Li3NiCoMnO6 (C2, #5) by r2SCAN+U => average volume per atom 8.4 Å^3/atom